DFT results

Task: estimate the PBEsol result for IrCu2Al [R3m] (on the lattice of AgCu2Al).
Answer: D(E) averaged from about 0.2 eV below to about 0.2 eV above EF 0.507 states/eV per atom

Q: What does PBE give for the Sc-Cu compound ScCu2 [I4/mmm] (-1.6% biaxial strain in the (001) plane)?
A: The V/N is 15.1 Å3/atom.

Q: What does PBEsol give for calcium bromide chloride (CaBrCl) [P2/m] (-2.4% biaxial strain in the (001) plane)?
A: The min. optical phonon freq. at Γ (imag. as negative) is 38.22 cm-1, the ε∞ (isotropic average) is 3.117 and the directionally averaged long-wavelength refractive index is 1.766.

Q: What does revPBE+D3(BJ) give for InPbS2 (indium lead sulfide) [P4/mmm]?
A: The D(E) averaged from about 0.2 eV below to about 0.2 eV above EF is 0.291 states/eV per atom and the average vF is 6.263 10⁵ m/s.